Simulation summary

* orthorhombic (Pca2_1) Hf0.5Zr0.5O2(001) ferroelectric capacitor with W(110) electrodes at zero bias, 8 cation planes thick, ordered alloy, bcc W strained to fit the film, abrupt single-domain model, polarization counted from cubic fluorite, with 1/2 N added for each outermost cation at its top interface, polarized toward the top interface, planes counted from the interface that the polarization points away from: r2SCAN+rVV10 (remark: not checked against measurements) average cation Bader charge in cation layer 7 2.67 e, average cation Bader charge in cation layer 8 2.44 e